According to LDA, NbMoW₂Ru₄Co₈ (I4mm) (at a pressure of 2.5 GPa) has an average DOS within approximately ±0.4 eV of the Fermi level of 0.905 states/eV per atom.